Relaxed structures from a DFT study of Zn at the Σ13 (510)[001] symmetric tilt grain boundary in fcc Cu

They can include metastable forms and reference structures, such as a clean host or a free molecule. Learned potentials proposed many of the starting structures, and made any amorphous part.

A periodic cell (Cu203Zn), relaxed in r2SCAN with the first 36 atoms held:
204
Lattice="10.727 0 0 0 9.1162 0 0 0 24.288" pbc="T T T"
Cu 2.682 0.606 0
Cu 6.257 0.606 0
Cu 9.833 0.606 0
Cu 0.894 4.289 0
Cu 4.47 4.289 0
Cu 8.045 4.289 0
Cu 2.682 6.128 0
Cu 6.257 6.128 0
Cu 9.833 6.128 0
Cu 0.894 7.963 0
Cu 4.47 7.963 0
Cu 8.045 7.963 0
Cu 2.682 2.718 1.156
Cu 6.257 2.718 1.156
Cu 9.833 2.718 1.156
Cu 0.894 0.916 1.518
Cu 4.47 0.916 1.518
Cu 8.045 0.916 1.518
Cu 2.682 8.123 1.769
Cu 6.257 8.123 1.769
Cu 9.833 8.123 1.769
Cu 0.894 6.397 1.901
Cu 4.47 6.397 1.901
Cu 8.045 6.397 1.901
Cu 0.894 6.397 22.387
Cu 4.47 6.397 22.387
Cu 8.045 6.397 22.387
Cu 2.682 8.123 22.519
Cu 6.257 8.123 22.519
Cu 9.833 8.123 22.519
Cu 0.894 0.916 22.77
Cu 4.47 0.916 22.77
Cu 8.045 0.916 22.77
Cu 2.682 2.718 23.132
Cu 6.257 2.718 23.132
Cu 9.833 2.718 23.132
Cu 2.683 4.81 2.243
Cu 6.258 4.81 2.244
Cu 9.834 4.81 2.244
Cu 0.895 3.079 2.745
Cu 4.471 3.079 2.745
Cu 8.046 3.079 2.744
Cu 2.683 1.214 3.153
Cu 6.258 1.213 3.153
Cu 9.834 1.213 3.153
Cu 0.895 8.514 3.486
Cu 4.471 8.515 3.487
Cu 8.047 8.514 3.486
Cu 2.683 6.787 3.807
Cu 6.259 6.787 3.807
Cu 9.835 6.787 3.807
Cu 0.896 5.116 4.11
Cu 4.472 5.116 4.11
Cu 8.047 5.116 4.109
Cu 2.684 3.381 4.448
Cu 6.26 3.381 4.447
Cu 9.836 3.381 4.447
Cu 0.897 1.587 4.826
Cu 4.472 1.586 4.826
Cu 8.048 1.586 4.825
Cu 2.685 8.915 5.21
Cu 6.261 8.914 5.211
Cu 9.837 8.914 5.211
Cu 0.898 7.158 5.59
Cu 4.474 7.158 5.59
Cu 8.049 7.158 5.589
Cu 2.686 5.42 5.921
Cu 6.262 5.419 5.92
Cu 9.837 5.419 5.919
Cu 0.898 3.692 6.219
Cu 4.474 3.692 6.22
Cu 8.05 3.69 6.218
Cu 2.686 1.953 6.551
Cu 6.262 1.953 6.551
Cu 9.838 1.953 6.55
Cu 0.899 0.197 6.929
Cu 4.475 0.197 6.929
Cu 8.05 0.198 6.928
Cu 2.688 7.526 7.313
Cu 6.264 7.526 7.313
Cu 9.838 7.526 7.313
Cu 0.898 5.732 7.692
Cu 4.478 5.732 7.692
Cu 8.052 5.73 7.688
Cu 2.688 3.996 8.028
Cu 6.267 3.994 8.029
Cu 9.836 3.994 8.028
Cu 0.9 2.323 8.333
Cu 4.478 2.323 8.333
Cu 8.053 2.323 8.334
Cu 2.689 0.595 8.655
Cu 6.266 0.595 8.654
Cu 9.84 0.595 8.654
Cu 0.901 7.899 8.988
Cu 4.479 7.9 8.988
Cu 8.053 7.898 8.987
Cu 2.689 6.04 9.39
Cu 6.27 6.035 9.391
Cu 9.835 6.035 9.39
Cu 0.894 4.301 9.886
Cu 4.486 4.301 9.887
Cu 8.053 4.302 9.899
Cu 2.69 2.706 10.232
Cu 6.269 2.71 10.24
Cu 9.838 2.71 10.239
Cu 0.901 0.987 10.375
Cu 4.481 0.987 10.375
Cu 8.055 0.985 10.375
Cu 2.692 8.199 10.629
Cu 6.269 8.199 10.627
Cu 9.841 8.198 10.627
Cu 0.889 6.398 10.984
Cu 4.491 6.398 10.984
Cu 8.054 6.396 10.988
Cu 6.272 1.147 12.148
Cu 9.839 1.146 12.148
Cu 2.692 1.15 12.148
Cu 0.889 2.971 12.146
Cu 4.494 2.971 12.146
Cu 8.056 2.979 12.145
Zn 2.691 4.821 12.138
Cu 6.279 4.82 12.13
Cu 9.83 4.822 12.135
Cu 0.902 8.507 12.148
Cu 4.482 8.507 12.149
Cu 8.055 8.505 12.149
Cu 0.889 6.397 13.306
Cu 4.498 6.397 13.307
Cu 8.056 6.395 13.302
Cu 2.693 8.197 13.667
Cu 6.271 8.198 13.67
Cu 9.842 8.197 13.669
Cu 0.902 0.987 13.919
Cu 4.482 0.988 13.919
Cu 8.056 0.986 13.921
Cu 2.692 2.709 14.058
Cu 6.271 2.712 14.05
Cu 9.841 2.712 14.05
Cu 0.897 4.302 14.403
Cu 4.489 4.302 14.404
Cu 8.056 4.303 14.391
Cu 2.692 6.039 14.9
Cu 6.275 6.035 14.904
Cu 9.837 6.035 14.902
Cu 0.903 7.899 15.304
Cu 4.48 7.9 15.304
Cu 8.055 7.897 15.306
Cu 2.69 0.595 15.637
Cu 6.267 0.597 15.638
Cu 9.841 0.596 15.638
Cu 0.901 2.325 15.958
Cu 4.478 2.325 15.958
Cu 8.053 2.325 15.958
Cu 2.69 3.995 16.263
Cu 6.268 3.993 16.264
Cu 9.839 3.994 16.263
Cu 0.9 5.732 16.599
Cu 4.479 5.732 16.599
Cu 8.053 5.73 16.605
Cu 2.689 7.527 16.976
Cu 6.266 7.527 16.977
Cu 9.841 7.526 16.977
Cu 0.9 0.199 17.362
Cu 4.476 0.199 17.362
Cu 8.051 0.199 17.363
Cu 2.687 1.952 17.741
Cu 6.263 1.952 17.742
Cu 9.838 1.952 17.741
Cu 0.899 3.691 18.073
Cu 4.475 3.691 18.073
Cu 8.05 3.69 18.075
Cu 2.687 5.42 18.367
Cu 6.263 5.42 18.369
Cu 9.839 5.42 18.369
Cu 0.899 7.159 18.699
Cu 4.474 7.159 18.699
Cu 8.05 7.16 18.701
Cu 2.686 8.913 19.08
Cu 6.261 8.913 19.079
Cu 9.837 8.913 19.079
Cu 0.897 1.586 19.466
Cu 4.472 1.586 19.466
Cu 8.048 1.586 19.467
Cu 2.684 3.381 19.841
Cu 6.26 3.38 19.842
Cu 9.836 3.38 19.843
Cu 0.896 5.117 20.179
Cu 4.471 5.117 20.178
Cu 8.047 5.117 20.18
Cu 2.684 6.785 20.482
Cu 6.26 6.786 20.482
Cu 9.836 6.785 20.482
Cu 0.896 8.514 20.803
Cu 4.471 8.514 20.803
Cu 8.047 8.514 20.804
Cu 2.683 1.213 21.136
Cu 6.259 1.213 21.136
Cu 9.834 1.213 21.136
Cu 0.895 3.08 21.543
Cu 4.47 3.079 21.543
Cu 8.046 3.08 21.544
Cu 2.681 4.81 22.046
Cu 6.256 4.81 22.046
Cu 9.832 4.81 22.046

A periodic cell (Cu203Zn), relaxed in r2SCAN with the first 36 atoms held:
204
Lattice="10.727 0 0 0 9.1162 0 0 0 24.288" pbc="T T T"
Cu 2.682 0.606 0
Cu 6.257 0.606 0
Cu 9.833 0.606 0
Cu 0.894 4.289 0
Cu 4.47 4.289 0
Cu 8.045 4.289 0
Cu 2.682 6.128 0
Cu 6.257 6.128 0
Cu 9.833 6.128 0
Cu 0.894 7.963 0
Cu 4.47 7.963 0
Cu 8.045 7.963 0
Cu 2.682 2.718 1.156
Cu 6.257 2.718 1.156
Cu 9.833 2.718 1.156
Cu 0.894 0.916 1.518
Cu 4.47 0.916 1.518
Cu 8.045 0.916 1.518
Cu 2.682 8.123 1.769
Cu 6.257 8.123 1.769
Cu 9.833 8.123 1.769
Cu 0.894 6.397 1.901
Cu 4.47 6.397 1.901
Cu 8.045 6.397 1.901
Cu 0.894 6.397 22.387
Cu 4.47 6.397 22.387
Cu 8.045 6.397 22.387
Cu 2.682 8.123 22.519
Cu 6.257 8.123 22.519
Cu 9.833 8.123 22.519
Cu 0.894 0.916 22.77
Cu 4.47 0.916 22.77
Cu 8.045 0.916 22.77
Cu 2.682 2.718 23.132
Cu 6.257 2.718 23.132
Cu 9.833 2.718 23.132
Cu 2.682 4.81 2.244
Cu 6.258 4.81 2.243
Cu 9.833 4.81 2.243
Cu 0.895 3.079 2.745
Cu 4.471 3.079 2.745
Cu 8.046 3.079 2.744
Cu 2.683 1.213 3.153
Cu 6.259 1.213 3.153
Cu 9.834 1.213 3.153
Cu 0.895 8.514 3.486
Cu 4.471 8.515 3.486
Cu 8.047 8.514 3.486
Cu 2.683 6.787 3.807
Cu 6.259 6.787 3.807
Cu 9.834 6.787 3.807
Cu 0.896 5.116 4.109
Cu 4.472 5.116 4.109
Cu 8.047 5.116 4.109
Cu 2.684 3.381 4.448
Cu 6.26 3.381 4.446
Cu 9.835 3.381 4.447
Cu 0.897 1.586 4.827
Cu 4.473 1.586 4.824
Cu 8.048 1.586 4.824
Cu 2.685 8.914 5.212
Cu 6.261 8.914 5.21
Cu 9.837 8.914 5.212
Cu 0.898 7.158 5.589
Cu 4.474 7.158 5.589
Cu 8.049 7.158 5.589
Cu 2.687 5.421 5.919
Cu 6.262 5.42 5.919
Cu 9.837 5.421 5.919
Cu 0.898 3.693 6.218
Cu 4.475 3.692 6.218
Cu 8.049 3.692 6.218
Cu 6.262 1.954 6.548
Cu 9.837 1.953 6.55
Cu 2.688 1.953 6.55
Cu 0.899 0.195 6.93
Cu 4.475 0.198 6.928
Cu 8.05 0.198 6.928
Cu 2.688 7.524 7.316
Cu 6.263 7.527 7.312
Cu 9.839 7.524 7.315
Cu 0.9 5.733 7.69
Cu 4.477 5.732 7.69
Cu 8.05 5.731 7.689
Cu 2.691 3.997 8.026
Cu 6.263 3.996 8.03
Cu 9.836 3.997 8.025
Cu 0.901 2.321 8.328
Cu 4.479 2.325 8.333
Cu 8.051 2.325 8.332
Cu 2.691 0.594 8.656
Cu 6.264 0.598 8.652
Cu 9.838 0.594 8.655
Cu 0.902 7.894 8.99
Cu 4.479 7.899 8.986
Cu 8.053 7.898 8.986
Cu 2.694 6.034 9.399
Cu 6.265 6.037 9.389
Cu 9.835 6.033 9.398
Cu 0.901 4.308 9.867
Cu 4.481 4.305 9.9
Cu 8.05 4.304 9.898
Cu 2.696 2.711 10.228
Cu 6.266 2.712 10.24
Cu 9.836 2.711 10.227
Cu 0.903 0.978 10.369
Cu 4.48 0.987 10.374
Cu 8.052 0.987 10.374
Cu 2.694 8.194 10.63
Cu 6.267 8.203 10.623
Cu 9.84 8.194 10.63
Cu 0.901 6.389 10.987
Cu 4.491 6.402 10.986
Cu 8.042 6.4 10.987
Cu 2.698 1.145 12.148
Cu 9.836 1.145 12.148
Cu 6.268 1.151 12.148
Zn 0.903 3.029 12.144
Cu 4.481 2.981 12.146
Cu 8.053 2.983 12.145
Cu 6.266 4.821 12.136
Cu 2.733 4.859 12.125
Cu 9.8 4.859 12.137
Cu 0.904 8.501 12.149
Cu 4.485 8.508 12.149
Cu 8.05 8.507 12.149
Cu 0.906 6.386 13.302
Cu 4.491 6.399 13.303
Cu 8.045 6.399 13.303
Cu 2.695 8.193 13.666
Cu 6.268 8.201 13.673
Cu 9.842 8.192 13.665
Cu 0.904 0.978 13.926
Cu 4.482 0.987 13.921
Cu 8.053 0.987 13.921
Cu 6.268 2.715 14.05
Cu 2.698 2.713 14.063
Cu 9.838 2.713 14.062
Cu 0.905 4.308 14.426
Cu 4.484 4.305 14.392
Cu 8.053 4.305 14.392
Cu 2.697 6.034 14.895
Cu 6.267 6.036 14.902
Cu 9.839 6.032 14.893
Cu 0.903 7.894 15.301
Cu 4.48 7.898 15.306
Cu 8.054 7.897 15.306
Cu 2.692 0.594 15.636
Cu 6.266 0.598 15.64
Cu 9.839 0.594 15.636
Cu 0.901 2.322 15.964
Cu 4.479 2.326 15.96
Cu 8.051 2.327 15.959
Cu 2.693 3.996 16.266
Cu 6.266 3.995 16.261
Cu 9.838 3.996 16.266
Cu 0.901 5.734 16.602
Cu 4.479 5.732 16.602
Cu 8.052 5.731 16.601
Cu 2.69 7.525 16.974
Cu 6.265 7.527 16.977
Cu 9.841 7.525 16.974
Cu 0.9 0.196 17.36
Cu 4.476 0.199 17.363
Cu 8.051 0.199 17.363
Cu 2.688 1.951 17.742
Cu 6.263 1.953 17.743
Cu 9.837 1.952 17.741
Cu 0.899 3.692 18.074
Cu 4.476 3.691 18.075
Cu 8.049 3.691 18.074
Cu 2.688 5.421 18.37
Cu 6.263 5.42 18.369
Cu 9.838 5.421 18.369
Cu 0.899 7.159 18.701
Cu 4.474 7.159 18.7
Cu 8.05 7.159 18.7
Cu 2.686 8.912 19.078
Cu 6.261 8.913 19.079
Cu 9.837 8.912 19.078
Cu 0.896 1.585 19.465
Cu 4.472 1.586 19.467
Cu 8.048 1.586 19.467
Cu 2.684 3.381 19.841
Cu 6.26 3.381 19.843
Cu 9.835 3.381 19.841
Cu 0.896 5.117 20.18
Cu 4.471 5.117 20.18
Cu 8.047 5.117 20.18
Cu 2.684 6.786 20.483
Cu 6.26 6.786 20.482
Cu 9.835 6.785 20.482
Cu 0.896 8.514 20.804
Cu 4.471 8.514 20.803
Cu 8.047 8.514 20.803
Cu 2.683 1.213 21.136
Cu 6.258 1.213 21.136
Cu 9.834 1.213 21.136
Cu 0.894 3.079 21.543
Cu 4.47 3.079 21.543
Cu 8.046 3.08 21.544
Cu 2.681 4.81 22.047
Cu 6.256 4.81 22.047
Cu 9.832 4.81 22.046

A periodic cell (Cu203Zn), relaxed in r2SCAN with the first 36 atoms held:
204
Lattice="10.727 0 0 0 9.1162 0 0 0 24.288" pbc="T T T"
Cu 2.682 0.606 0
Cu 6.257 0.606 0
Cu 9.833 0.606 0
Cu 0.894 4.289 0
Cu 4.47 4.289 0
Cu 8.045 4.289 0
Cu 2.682 6.128 0
Cu 6.257 6.128 0
Cu 9.833 6.128 0
Cu 0.894 7.963 0
Cu 4.47 7.963 0
Cu 8.045 7.963 0
Cu 2.682 2.718 1.156
Cu 6.257 2.718 1.156
Cu 9.833 2.718 1.156
Cu 0.894 0.916 1.518
Cu 4.47 0.916 1.518
Cu 8.045 0.916 1.518
Cu 2.682 8.123 1.769
Cu 6.257 8.123 1.769
Cu 9.833 8.123 1.769
Cu 0.894 6.397 1.901
Cu 4.47 6.397 1.901
Cu 8.045 6.397 1.901
Cu 0.894 6.397 22.387
Cu 4.47 6.397 22.387
Cu 8.045 6.397 22.387
Cu 2.682 8.123 22.519
Cu 6.257 8.123 22.519
Cu 9.833 8.123 22.519
Cu 0.894 0.916 22.77
Cu 4.47 0.916 22.77
Cu 8.045 0.916 22.77
Cu 2.682 2.718 23.132
Cu 6.257 2.718 23.132
Cu 9.833 2.718 23.132
Cu 2.682 4.81 2.243
Cu 6.258 4.81 2.243
Cu 9.834 4.81 2.244
Cu 0.895 3.078 2.746
Cu 4.471 3.078 2.745
Cu 8.046 3.078 2.744
Cu 2.683 1.213 3.153
Cu 6.258 1.212 3.153
Cu 9.834 1.213 3.153
Cu 0.895 8.513 3.486
Cu 4.472 8.513 3.485
Cu 8.046 8.513 3.485
Cu 2.684 6.785 3.807
Cu 6.259 6.785 3.807
Cu 9.834 6.785 3.807
Cu 0.896 5.115 4.11
Cu 4.472 5.115 4.108
Cu 8.047 5.114 4.108
Cu 2.686 3.379 4.447
Cu 6.26 3.378 4.446
Cu 9.834 3.38 4.447
Cu 0.897 1.583 4.825
Cu 4.474 1.583 4.825
Cu 8.046 1.583 4.825
Cu 2.687 8.912 5.209
Cu 6.261 8.911 5.211
Cu 9.834 8.912 5.209
Cu 0.898 7.156 5.588
Cu 4.476 7.156 5.59
Cu 8.047 7.156 5.589
Cu 2.69 5.418 5.919
Cu 6.261 5.416 5.917
Cu 9.834 5.418 5.919
Cu 0.898 3.688 6.216
Cu 4.477 3.688 6.218
Cu 8.047 3.688 6.218
Cu 2.689 1.948 6.547
Cu 9.835 1.948 6.547
Cu 6.262 1.95 6.552
Cu 0.899 0.192 6.926
Cu 4.478 0.194 6.93
Cu 8.047 0.193 6.93
Cu 2.69 7.526 7.312
Cu 6.263 7.52 7.319
Cu 9.836 7.526 7.311
Cu 0.9 5.727 7.679
Cu 4.484 5.727 7.69
Cu 8.044 5.728 7.689
Cu 2.694 3.988 8.024
Cu 6.264 3.993 8.031
Cu 9.833 3.988 8.023
Cu 0.901 2.313 8.322
Cu 4.481 2.319 8.334
Cu 8.049 2.318 8.334
Cu 2.691 0.595 8.652
Cu 6.265 0.588 8.66
Cu 9.839 0.594 8.652
Cu 0.902 7.897 8.99
Cu 4.479 7.893 8.992
Cu 8.052 7.893 8.992
Cu 2.691 6.033 9.376
Cu 6.265 6.027 9.413
Cu 9.839 6.034 9.375
Cu 0.902 4.279 9.861
Cu 4.477 4.3 9.896
Cu 8.054 4.3 9.895
Cu 2.695 2.712 10.24
Cu 6.266 2.713 10.241
Cu 9.836 2.711 10.239
Cu 0.903 0.996 10.377
Cu 4.482 0.988 10.377
Cu 8.051 0.987 10.377
Cu 2.695 8.21 10.622
Cu 6.267 8.186 10.636
Cu 9.839 8.209 10.623
Zn 0.902 6.348 11.021
Cu 4.456 6.388 10.994
Cu 8.077 6.387 10.994
Cu 6.268 1.146 12.147
Cu 2.693 1.154 12.149
Cu 9.842 1.153 12.149
Cu 0.904 2.986 12.141
Cu 4.489 2.978 12.144
Cu 8.047 2.978 12.144
Cu 6.266 4.825 12.097
Cu 0.905 8.509 12.148
Cu 4.479 8.506 12.149
Cu 8.057 8.506 12.149
Cu 2.716 4.801 12.264
Cu 9.817 4.802 12.275
Cu 0.906 6.413 13.344
Cu 4.503 6.402 13.308
Cu 8.033 6.402 13.308
Cu 2.696 8.202 13.674
Cu 6.269 8.204 13.672
Cu 9.841 8.201 13.673
Cu 0.904 0.991 13.92
Cu 4.481 0.989 13.92
Cu 8.055 0.988 13.92
Cu 2.695 2.715 14.052
Cu 6.269 2.711 14.051
Cu 9.841 2.714 14.053
Cu 0.905 4.302 14.394
Cu 4.487 4.304 14.39
Cu 8.052 4.304 14.39
Cu 2.708 6.033 14.899
Cu 6.268 6.04 14.914
Cu 9.828 6.034 14.898
Cu 0.904 7.911 15.314
Cu 4.482 7.903 15.309
Cu 8.052 7.903 15.309
Cu 2.692 0.603 15.639
Cu 6.266 0.601 15.641
Cu 9.84 0.602 15.639
Cu 0.902 2.327 15.959
Cu 4.479 2.328 15.959
Cu 8.052 2.328 15.959
Cu 2.691 3.995 16.262
Cu 6.266 3.995 16.26
Cu 9.841 3.996 16.262
Cu 0.902 5.735 16.592
Cu 4.48 5.731 16.606
Cu 8.052 5.732 16.606
Cu 2.691 7.528 16.975
Cu 6.266 7.53 16.982
Cu 9.84 7.527 16.975
Cu 0.9 0.204 17.367
Cu 4.476 0.202 17.365
Cu 8.052 0.202 17.365
Cu 2.688 1.955 17.743
Cu 6.263 1.954 17.744
Cu 9.838 1.955 17.743
Cu 0.899 3.694 18.071
Cu 4.475 3.692 18.074
Cu 8.05 3.692 18.074
Cu 2.686 5.422 18.367
Cu 6.263 5.421 18.371
Cu 9.84 5.422 18.367
Cu 0.899 7.16 18.698
Cu 4.474 7.161 18.702
Cu 8.051 7.161 18.702
Cu 2.686 8.914 19.08
Cu 6.261 8.915 19.082
Cu 9.838 8.914 19.08
Cu 0.897 1.589 19.468
Cu 4.472 1.588 19.469
Cu 8.048 1.588 19.469
Cu 2.684 3.382 19.842
Cu 6.26 3.382 19.843
Cu 9.836 3.382 19.842
Cu 0.896 5.118 20.178
Cu 4.471 5.118 20.179
Cu 8.048 5.118 20.179
Cu 2.684 6.786 20.482
Cu 6.26 6.786 20.482
Cu 9.836 6.786 20.482
Cu 0.896 8.515 20.803
Cu 4.471 8.515 20.804
Cu 8.047 8.515 20.804
Cu 2.683 1.213 21.137
Cu 6.259 1.214 21.137
Cu 9.835 1.213 21.137
Cu 0.894 3.081 21.544
Cu 4.47 3.08 21.544
Cu 8.046 3.08 21.544
Cu 2.681 4.81 22.047
Cu 6.256 4.81 22.047
Cu 9.832 4.81 22.047

A periodic cell (Cu203Zn), relaxed in r2SCAN with the first 36 atoms held:
204
Lattice="10.727 0 0 0 9.1162 0 0 0 24.288" pbc="T T T"
Cu 2.682 0.606 0
Cu 6.257 0.606 0
Cu 9.833 0.606 0
Cu 0.894 4.289 0
Cu 4.47 4.289 0
Cu 8.045 4.289 0
Cu 2.682 6.128 0
Cu 6.257 6.128 0
Cu 9.833 6.128 0
Cu 0.894 7.963 0
Cu 4.47 7.963 0
Cu 8.045 7.963 0
Cu 2.682 2.718 1.156
Cu 6.257 2.718 1.156
Cu 9.833 2.718 1.156
Cu 0.894 0.916 1.518
Cu 4.47 0.916 1.518
Cu 8.045 0.916 1.518
Cu 2.682 8.123 1.769
Cu 6.257 8.123 1.769
Cu 9.833 8.123 1.769
Cu 0.894 6.397 1.901
Cu 4.47 6.397 1.901
Cu 8.045 6.397 1.901
Cu 0.894 6.397 22.387
Cu 4.47 6.397 22.387
Cu 8.045 6.397 22.387
Cu 2.682 8.123 22.519
Cu 6.257 8.123 22.519
Cu 9.833 8.123 22.519
Cu 0.894 0.916 22.77
Cu 4.47 0.916 22.77
Cu 8.045 0.916 22.77
Cu 2.682 2.718 23.132
Cu 6.257 2.718 23.132
Cu 9.833 2.718 23.132
Cu 2.682 4.81 2.244
Cu 6.258 4.81 2.244
Cu 9.833 4.81 2.244
Cu 0.895 3.079 2.746
Cu 4.471 3.079 2.745
Cu 8.046 3.079 2.744
Cu 2.683 1.213 3.154
Cu 6.258 1.212 3.154
Cu 9.833 1.213 3.154
Cu 0.895 8.514 3.486
Cu 4.471 8.514 3.486
Cu 8.046 8.514 3.486
Cu 2.684 6.786 3.808
Cu 6.258 6.786 3.806
Cu 9.833 6.786 3.807
Cu 0.896 5.116 4.11
Cu 4.472 5.115 4.109
Cu 8.046 5.115 4.109
Cu 2.685 3.38 4.448
Cu 6.26 3.379 4.445
Cu 9.834 3.38 4.448
Cu 0.897 1.585 4.826
Cu 4.473 1.585 4.826
Cu 8.047 1.585 4.826
Cu 2.686 8.913 5.21
Cu 6.261 8.912 5.212
Cu 9.835 8.913 5.21
Cu 0.898 7.159 5.587
Cu 4.476 7.157 5.589
Cu 8.046 7.157 5.589
Cu 2.689 5.42 5.92
Cu 6.261 5.419 5.919
Cu 9.833 5.42 5.92
Cu 0.898 3.691 6.218
Cu 4.478 3.689 6.218
Cu 8.045 3.689 6.217
Cu 2.689 1.951 6.551
Cu 6.262 1.95 6.553
Cu 9.835 1.951 6.551
Cu 0.899 0.195 6.928
Cu 4.477 0.194 6.93
Cu 8.048 0.193 6.93
Cu 2.69 7.527 7.311
Cu 6.263 7.521 7.319
Cu 9.836 7.527 7.311
Cu 0.899 5.737 7.68
Cu 4.48 5.732 7.693
Cu 8.046 5.732 7.692
Cu 2.699 3.993 8.024
Cu 6.263 3.996 8.031
Cu 9.828 3.993 8.023
Cu 0.901 2.316 8.328
Cu 4.481 2.319 8.335
Cu 8.047 2.319 8.336
Cu 2.693 0.593 8.655
Cu 6.264 0.59 8.659
Cu 9.837 0.592 8.655
Cu 0.902 7.903 8.99
Cu 4.479 7.896 8.995
Cu 8.052 7.895 8.995
Cu 2.689 6.048 9.384
Cu 6.265 6.029 9.412
Cu 9.84 6.047 9.385
Zn 0.902 4.294 9.926
Cu 4.478 4.302 9.895
Cu 8.053 4.303 9.895
Cu 2.707 2.695 10.24
Cu 6.266 2.715 10.245
Cu 9.823 2.695 10.242
Cu 0.903 0.989 10.38
Cu 4.488 0.982 10.379
Cu 8.045 0.981 10.379
Cu 2.691 8.204 10.633
Cu 6.267 8.186 10.636
Cu 9.843 8.202 10.633
Cu 0.902 6.408 11.001
Cu 4.46 6.388 10.996
Cu 8.072 6.388 10.996
Cu 4.481 2.985 12.147
Cu 8.053 2.985 12.147
Cu 6.266 4.824 12.111
Cu 2.698 1.149 12.155
Cu 6.267 1.149 12.151
Cu 9.837 1.148 12.155
Cu 0.904 2.97 12.167
Cu 2.696 4.824 12.246
Cu 9.836 4.825 12.244
Cu 0.904 8.516 12.156
Cu 4.481 8.504 12.152
Cu 8.053 8.504 12.153
Cu 0.904 6.408 13.315
Cu 4.499 6.399 13.309
Cu 8.037 6.398 13.309
Cu 2.696 8.197 13.671
Cu 6.268 8.201 13.675
Cu 9.841 8.196 13.671
Cu 0.904 0.99 13.927
Cu 4.482 0.988 13.923
Cu 8.053 0.988 13.923
Cu 2.695 2.715 14.055
Cu 6.268 2.715 14.051
Cu 9.84 2.715 14.054
Cu 0.905 4.306 14.392
Cu 4.484 4.304 14.394
Cu 8.052 4.304 14.393
Cu 2.698 6.033 14.893
Cu 6.267 6.038 14.911
Cu 9.836 6.032 14.893
Cu 0.903 7.903 15.307
Cu 4.48 7.901 15.309
Cu 8.054 7.901 15.309
Cu 2.691 0.6 15.638
Cu 6.266 0.6 15.642
Cu 9.84 0.6 15.638
Cu 0.901 2.329 15.96
Cu 4.478 2.328 15.959
Cu 8.052 2.328 15.959
Cu 2.69 3.997 16.262
Cu 6.266 3.995 16.263
Cu 9.841 3.997 16.262
Cu 0.901 5.733 16.595
Cu 4.477 5.732 16.603
Cu 8.054 5.732 16.603
Cu 2.689 7.526 16.974
Cu 6.265 7.529 16.98
Cu 9.841 7.526 16.974
Cu 0.9 0.201 17.363
Cu 4.475 0.201 17.364
Cu 8.052 0.201 17.364
Cu 2.687 1.955 17.742
Cu 6.263 1.954 17.744
Cu 9.838 1.954 17.742
Cu 0.899 3.693 18.072
Cu 4.474 3.692 18.074
Cu 8.05 3.692 18.074
Cu 2.686 5.422 18.367
Cu 6.263 5.421 18.369
Cu 9.84 5.422 18.368
Cu 0.899 7.16 18.699
Cu 4.473 7.16 18.7
Cu 8.051 7.16 18.701
Cu 2.685 8.914 19.079
Cu 6.261 8.914 19.08
Cu 9.838 8.913 19.079
Cu 0.896 1.588 19.467
Cu 4.472 1.587 19.467
Cu 8.048 1.587 19.468
Cu 2.684 3.382 19.842
Cu 6.26 3.382 19.843
Cu 9.836 3.382 19.842
Cu 0.896 5.118 20.179
Cu 4.471 5.118 20.179
Cu 8.048 5.118 20.179
Cu 2.684 6.786 20.482
Cu 6.26 6.786 20.482
Cu 9.836 6.786 20.482
Cu 0.896 8.514 20.804
Cu 4.471 8.515 20.803
Cu 8.047 8.514 20.804
Cu 2.683 1.213 21.136
Cu 6.258 1.213 21.136
Cu 9.835 1.213 21.136
Cu 0.894 3.08 21.544
Cu 4.47 3.08 21.543
Cu 8.046 3.08 21.544
Cu 2.681 4.81 22.047
Cu 6.256 4.81 22.046
Cu 9.832 4.81 22.047
